DFT results

When RbNa2H2F (I4/mmm) is calculated with GGA-PBEsol, the calculated bandgap is 3.67 eV.

When SnTi2O (Cmmm) is calculated with HSE, the calculated bandgap is 0.00 eV.

When HgAg₂SiSTe₃ (#8) is calculated with GGA-PBEsol, the calculated bandgap is 0.32 eV.

When MgLiAgTiSe4 (I-4) is calculated with GW (G₀W₀@r2SCAN), the calculated bandgap is 2.60 eV.